Q: What does r²SCAN+rVV10 give for the band of the antisymmetric Rh-O stretch of O bonded to C and three Rh (mixed with the skeletal bend at Rh bonded to O and 9 Rh; the higher in wavenumber of 2 such; one mode per cell) at the reacting site before the step OMe* + H* → MeOH (earlier: MeOH dissociates at a bond to H) on bare Rh(111) (1.0 nm² cell) (remark: not checked against measurements)?
A: The IR intensity per cell with the field normal to the surface is 0.2 km/mol.

Task: estimate the optB88-vdW//rev-vdW-DF2 result for the reaction CH3NH2* → CH3* + NH2* on Si/Ti-terminated Ti5Si3(0001) (remark: not checked against measurements; the program warned about an electronic state).
Answer: ΔE_rxn (species adsorbed separately) -1.89 eV

Q: What does HSE give for In on S's site in free-standing monolayer 1T-SnS2 (remark: the same atoms are lower as another defect; not checked against measurements)?
A: The neutral formation energy referenced to solid In and α-S is 2.10 eV.

Task: estimate the r²SCAN result for interstitial W at the perfect screw dislocation in Si (space group Fd-3m) (Burgers vector 1/2⟨110⟩, line along ⟨110⟩, core structure: glide set, reconstructed with a double period, one defect per 15.4 Å of line).
Answer: dNN(W) at the dislocation core, q = 0 2.40 Å, Löwdin charge on W at the dislocation core in charge state 0 0.24 e, distance of the lowest-energy site from the dislocation core centre, charge state 0 1.9 Å and Voronoi excess volume, before segregation, of its most favourable core site at charge 0 1.9 %

Task: estimate the RPBE at r²SCAN's lattice result for the Ga-Mg pair (GaSi–MgSi) in 4H-SiC (4H polytype, charge 0, Cs symmetry, local vibrational mode: the 2nd highest of 3, mostly of atoms other than the defect's Mg, in a phonon gap) (remark: its lab check passed, but had no case like this).
Answer: harmonic vibrational frequency 646 1/cm

Q: What does r²SCAN+rVV10 + harmonic transition-state theory on rescaled rev-vdW-DF2 geometries and vibrations give for H out-diffusion at Si-terminated ZrSi2(021) (axes c < a < b, 1.6 H atoms/nm², from its most stable site 2.58 to 5.16 Å deep to that up to 2.58 Å deep, no tunneling) (remark: not checked against measurements)?
A: The lg(k/s⁻¹) at 200 °C is 10.6, the lg(k/s⁻¹) at 300 °C is 11.0 and the lg(k/s⁻¹) at 400 °C is 11.4.

Task: estimate the r²SCAN result for a Zn atom (bonded to 4 O and 1 H; to 4 O without the defect; 1.81 Å from the defect) at interstitial H (charge -1; as H on metal; nearest metals Zn at 1.7 Å, Zn at 1.8 Å, In at 2.9 Å, Zn at 3.0 Å and Zn at 3.2 Å) in amorphous In-Zn oxide (In:Zn = 1:2) (remark: such values missed their lab check; a learned potential made the glass; usually not the lowest form at this charge).
Answer: ⁶⁷Zn NQCC (C_Q) -15.8 MHz and asymmetry ηQ of the quadrupole coupling tensor 0.51

Task: estimate the ωB97M-V//ωB97X-D3(BJ) result for the gas-phase dissociation SeH(OSiMe3)⁻ → Se(OSiMe3)⁻ + H (remark: not checked against measurements).
Answer: dissociation energy (T = 0 K) 1.88 eV

Q: What does r²SCAN give for an H atom (neighbours In at 1.85 Å (which has 5 O), In at 2.19 Å (5 O); nearest O at 2.61 and 2.73 Å) at an O vacancy holding one H (charge +1; as H on metal; the missing O was bonded to 3 In; nearest metals In at 2.1 Å, In at 2.3 Å, In at 2.5 Å, In at 3.1 Å and In at 3.2 Å) in amorphous indium gallium zinc oxide with an atomic ratio of In:Ga:Zn = 4:1:1 (remark: such values missed their lab check, which had only other elements; a learned potential made the glass)?
A: The nuclear quadrupole coupling constant C_Q of ²H is 0.038 MHz and the asymmetry ηQ of the quadrupole coupling tensor is 0.46.

Q: What does PBEsol ΔSCF on r²SCAN+rVV10 geometries give for a surface O atom (bonded to Al, and to Si of the adsorbate; level with the adsorbate-free surface's top heavy atom) beside reacted SiH2Cl2 (split into ClH2Si (on O) and Cl (with no bond to the surface)) on AlN(0001) with 75% OH and 25% H2O on the top-layer Al sites (surface coverage 1.00 nm⁻²) (remark: its lab check passed, but had no case like this; the slab has an unscreened polarization field; the surface is metastable, as it has a lower form; the slab's own field lowers the top's lines by roughly 0.55 eV against the substrate's; other products may be lower)?
A: The O 1s binding energy (referenced to the vacuum level of the adsorbate-free surface, calibrated to one measured line) is 535.69 eV.

Q: What does PBEsol on HSE06 geometries give for the Ca-vacancy pair (CaGa–VN) in wurtzite GaN (space group P6_3mc) (charge +1, spin 1/2, about Cs symmetry, nucleus: Ga with 4 N at 1.92 to 1.99 Å, 5.31 Å from the atom with the most spin, mean of 2 alike)?
A: The ⁶⁹Ga nuclear quadrupole coupling eQV_zz/h is 17.0 MHz and the ∫(ρ↑ − ρ↓) dV over the atom's Voronoi cell is 0.004 electrons.

Task: estimate the PBE0-D3(BJ)/SMD//B3LYP-D4 result for aqueous-phase scission of the germanium–silicon bond in Ge(SiH3)(OH)F-SiH3 (a molecular model for SiGe) by the F⁻ ion (3 additional explicit water molecules, 1 M etchant, associative mechanism) (remark: this method missed its lab check; no saddle was found, so a constrained structure stands in for it).
Answer: ΔG‡(TS1) vs. separated reactants (Ge–F formation, 25 °C) 39.4 kJ/mol